formula & space group & case & theory & surface energy [J/m²] \\
\hline
intermetallic Th2Ga (101) & I4/mcm & Th-terminated, with Ga beneath & r2SCAN meta-GGA & 1.27 \\